Simulation summary

hexagonal BaGaBO3F2 (space group P63/m), substitutional Cd impurity at the Ga site, 1 out of 6 by r2SCAN+D3(BJ) → substitutional energy 4.8 eV
monoclinic Ga2Ge2O7(010) surface (space group P21/c), thickness t = 9.7 Å by r2SCAN+D3(BJ)-ATM → γ_surf 1.1 J m-2
BaSrCa2Sb2O (space group Imm2) by hybrid DFT (HSE06) → Hill-averaged shear modulus GH 24.84 GPa, E_Hill 61.05 GPa, BaSr3Sb2O–BaCa3Sb2O mixing energy (I4mm endmembers as reference) 32.75 meV per atom, Voigt-Reuss-Hill Poisson ratio ν_VRH 0.229, aggregate compressional wave velocity VP 3.971 km/s, vt (polycrystal) 2.355 km/s
cubic cerium monoxide (space group Fm-3m) by SCAN+rVV10 → formation energy from the elements -3.2 eV atom⁻¹
monoclinic MgZn2SSe2 (space group Cm) by WC → volume per atom 23 Å³ per atom
orthorhombic GaAl2B2P3N2 (space group Imm2) by PET-MAD-S 1.6 (machine-learned potential) (remark: doubtful: the cell and its end members may not have kept one structure) → GaAl2B2N5–GaAl2B2P5 mixing energy (Imm2 endmembers as reference) 421.1 meV per atom
Zn3Ga5 (space group R-3m), Cd substituting for Zn, 1 in 12 by AM05 (remark: doubtful: it includes the strain energy of another functional's geometry) → substitutional energy 0.2 eV
rhombohedral Co5Pd2Ni (space group R3m) by DFT-PBEsol → lattice parameter a 2.559 Å, c-axis length 49.28 Å
rhombohedral KTlO2(11-20) surface (space group R-3m), thickness t = 8.6 Å by LAK → electron affinity 3.1 eV
orthorhombic rubidium permanganate(001) surface (space group Pnma), thickness t = 7.6 Å by optPBE-vdW → electron affinity 5.3 eV
rhombohedral Zr3NbC2N2 (space group R-3m), substitutional Ta impurity at the Nb site, 1 out of 4 by PET-OMAD-S (machine-learned potential) → substitutional energy -0.2 eV
monoclinic Sn6AsP2Se6 (space group C2/m) by DFT (LDA) (remark: doubtful: it includes the strain energy of another functional's geometry) → Sn2PSe2–Sn2AsSe2 mixing energy (R-3m endmembers as reference) 1.631 meV per atom